| formula | space group | case | functional | remark | net spin within the atom's Voronoi cell [electrons] |
|---|---|---|---|---|---|
| ordered Hf0.5Zr0.5O2 | No. 7 | defect pair of substitutional scandium on the hafnium site and substitutional titanium on the hafnium site, polar orthorhombic phase, Hf and Zr in alternate (001) planes, charge 0, spin 1/2, about C1 symmetry, nucleus: Sc with 7 O at 2.10 to 2.32 Å, part of the defect, 2.16 Å from the atom with the most spin | DD-PBE0 on HSE06 geometries | a lower, rearranged state exists | -0.009 |